Simulation summary

a-InGaZnO4 model prepared by cooling at 270 K/ps, O atom (of those within 4 Å) whose 1s level changes most at an O vacancy holding one H (charge +1) | DFT (r2SCAN) (remark: such values missed their lab check; a learned potential made the glass; some sites include a lasting rearrangement of the glass) | mean abs(C_Q) of ¹⁷O over 24 sites: 3.95 MHz | min abs(C_Q) of ¹⁷O over 24 sites: 0.87 MHz | largest absolute ¹⁷O quadrupole coupling constant C_Q among 24 sites: 6.82 MHz | standard deviation (1σ) of the magnitude of the ¹⁷O quadrupolar coupling constant C_Q over 24 sites: 1.65 MHz | average magnitude of C_Q = e²qQ/h for ¹⁷O over the 3 sites with a bonding environment of 1 Ga and 2 Zn: 3.84 MHz | average magnitude of C_Q = e²qQ/h for ¹⁷O over the 3 sites with a bonding environment of 2 In and 1 Ga: 5.79 MHz